DFT results

compound  space group  case  method  remark  result
rhombohedral LaAlO3  R-3c  F on O's site next to a vacancy of La, charge -2, atom: O with 2 Al at 1.86 to 1.87 Å and 3 La at 2.53 to 2.66 Å, 2.7 Å from the defect  r²SCAN ΔSCF  such values missed their lab check  core-level O 1s binding-energy shift (relative to the perfect crystal) -0.45 eV; initial-state part of the O 1s shift (relative to the perfect crystal) -0.55 eV; final-state (screening) part of the O 1s shift (relative to the perfect crystal) 0.10 eV
sinoite (Si2N2O)  -  vacant N site (VN), charge +3, atom: O with 3 Si at 1.76 to 1.93 Å, 4.6 Å from the defect  HSE06 ΔSCF on r²SCAN geometries  such values missed their lab check; metastable, as the same atoms form a lower defect; a lower, rearranged state exists  core-level O 1s binding-energy shift (relative to the perfect crystal) 2.78 eV
amorphous In-Ga-Zn oxide (In:Ga:Zn = 3:1:2)  -  O atom (neighbours Ga at 1.87 Å (which has 4 O), In at 2.10 Å (5 O), In at 2.21 Å (6 O); 2.52 Å from the defect) at an O vacancy with one H 2.8 Å away (charge -1; as H on metal; the missing O was bonded to 2 In, 1 Ga and 1 Zn; the metals nearest to the vacant site are In at 1.5 Å, In at 2.1 Å, Zn at 2.2 Å, Ga at 2.2 Å and Ga at 3.4 Å)  r²SCAN ΔSCF  not checked against measurements; a learned potential made the glass; metals trap two of the electrons, and in HSE06 such forms are almost never as stable as charge +1; without the cell's charged background, about 0.2 eV higher per unit of positive charge  core-level O 1s binding-energy shift (relative to its element's mean in the defect-free film) 0.49 eV
SiO2/GaN(1-100) stack  -  O atom (bonded to 1 H at 0.97 Å, 1 Si at 1.67 Å and 1 Ga at 2.05 Å; bonded to the added H; 1.0 Å into the amorphous SiO2 from the interface) at an N vacancy with added 2 H (charge +3; 0.3 Å into the amorphous SiO2 from the interface) in a stack  HSE06 ΔSCF  atoms' shifts narrowly missed their lab check; one small model of the interface; atoms move off their sites; the passivant doesn't stay bonded at the defect; a lower structure may be missing  core-level O 1s binding-energy shift (relative to the same atom without the defect) 4.60 eV
β-Ga2O3  -  defect pair of a vacant O site and Zn incorporated on the Ga sublattice (VO–ZnGa), charge -1, on the O site with 3 Ga at 1.84 to 1.94 Å and the Ga site with 6 O at 1.94 to 2.07 Å, atom: O with 3 Ga at 1.85 to 2.03 Å and 1 Zn at 2.06 Å, 2.1 Å from the defect  HSE06 ΔSCF on r²SCAN geometries  such values missed their lab check  core-level O 1s binding-energy shift (relative to the same site in the perfect crystal) -0.58 eV; core-level O 1s binding-energy shift (relative to the mean over O's sites in the perfect crystal) -0.48 eV
hexagonal La2O3(0001) hydroxylated to 10.0 OH groups/nm²  -  surface O atom (bonded to 2 H and 2 La; donating an H bond to O; 0.2 Å below the adsorbate-free surface's top heavy atom) beside reacted Cl2 (split into 2 × Cl (on La)), adsorbed at a surface density of 0.83 × 10¹⁴ per cm²  r²SCAN ΔSCF on r²SCAN+rVV10 geometries  its lab check passed, but had no case like this; one of several forms of this termination; the surface is metastable, as it has a lower form; the substrate's O line converged slowly; other products may be lower; a little less sure, as it converged slowly  core-level O 1s binding-energy shift (relative to the substrate's own line) 4.88 eV; final-state (screening) part of the O 1s shift (relative to the substrate's own line) 2.10 eV
Ge(100)-(2×1), with one H on each dimer atom  -  O atom (in HO3; bonded to 2 O) of reacted O3 (turned into HO3 (with H from the slab, on Ge)), coverage 0.78 per nm²  HSE06 ΔSCF on r²SCAN+rVV10 geometries  not checked against measurements; other products may be lower; less sure, as electrons probably drifted into a level that the hole pulls down  core-level O 1s binding-energy shift (relative to O bonded to 2 O in gaseous O3) -8.71 eV
amorphous In-Ga-Zn oxide (In:Ga:Zn = 1:4:1)  -  O atom (of a hydroxyl; neighbours Ga at 2.02 Å (which has 5 O), Zn at 2.04 Å (3 O), In at 2.29 Å (6 O); H at 0.974 Å; 0.97 Å from the defect) at interstitial H (charge -1; as a hydroxyl; nearest metals Zn at 2.3 Å, Ga at 2.3 Å, In at 2.5 Å, Ga at 2.8 Å and Ga at 3.0 Å)  r²SCAN ΔSCF  a learned potential made the glass; metals trap two of the electrons, and in HSE06 such forms are almost never as stable as charge +1; without the cell's charged background, about 0.2 eV higher per unit of positive charge  core-level O 1s binding-energy shift (relative to its element's mean in the defect-free film) 1.33 eV